First-principles data

HgZnSnGeP4 in I-4 by r2SCAN => electronic permittivity by r2SCAN 12.03
NaYMgGe2Se6 in P312 by r²SCAN+rVV10 => bulk modulus 28 GPa
LiTaIrGa in F-43m by the study of doping limits (r²SCAN+rVV10, against HSE06's band edges) => p-type doping limit above the valence-band top -0.59 eV, n-type doping limit below the conduction-band bottom 0.48 eV
PdPtHg2 in Cmcm by r2SCAN => density 15.89 g/cm³, energy above competing phases 81 meV/atom, cohesive energy 2.76 eV/atom, states at Fermi level 0.41 per eV per atom